Fe3PO7 (space group #160) (using the Ni3PO7 cell parameters) was studied in DFT (r2SCAN), where its calculated bandgap equals 0.85 eV.
Within DFT (r2SCAN), LaTiFe2Ge2 (space group #164) is found to have a calculated bandgap of 0.00 eV.